First-principles data

Task: estimate the r2SCAN+rVV10 result for Ge12Sb in C2/m.
Answer: ΔE_f 0.07 eV atom⁻¹

Q: What does r2SCAN+rVV10 give for TiOF2·2H2O in P21?
A: The density is 2.76 g/cm3, the energy above the convex hull of competing phases is 67 meV atom⁻¹ and the atomisation energy per atom is 4.45 eV atom⁻¹.

Task: estimate the r2SCANh result for AgPH2S in P4_2/m.
Answer: ΔE_f -0.10 eV atom⁻¹

Task: estimate the r2SCAN+rVV10 result for the (100) surface of Ba2CdTe3 (barium cadmium telluride) in Pnma.
Answer: specific surface energy 0.56 J m-2

Q: What does HSE06 give for Sr5CaSi2O10 in P4/mcc?
A: The calculated band-gap energy is 5.45 eV.

Q: What does r2SCAN give for intermetallic Sc4Pt3Sn in P4/mmm?
A: The density is 9.73 g/cm3, the energy above the convex hull of competing phases is 87 meV atom⁻¹, the atomisation energy per atom is 5.65 eV atom⁻¹ and the N(E_F) is 0.52 per eV per atom.

Task: estimate the r2SCAN result for Li6Ca3MgP2N8 in P1.
Answer: rigidity modulus 65 GPa and Young's modulus 154 GPa

Task: estimate the r2SCAN result for the (130) surface of W2AlB2 (tungsten aluminum boride) in Cmmm.
Answer: work function φ 4.86 eV

Task: estimate the r2SCAN result for a dilute O solute in Tm6Ta5C11 in R-3m.
Answer: enthalpy of solution of O substituting for C -8.27 eV, C-site substitutional solution enthalpy of O at solute saturation -1.44 eV and relaxation volume of O on the C site -3.8 Å³

Q: What does r2SCAN with the RPA's correction give for intermetallic BaAu5 in P6/mmm?
A: The average vacancy-set energy with RPA correction is 0.78 eV.

Q: What does r2SCAN give for TlPaO4 (thallium protactinium oxide) in I4_1/a?
A: The average volume per atom is 13.5 Å³/atom.

Q: What does r2SCAN+rVV10 give for BiMnO5 (bismuth manganese oxide) in C2/c?
A: The magnetic moment is 0.00 μ_B/atom.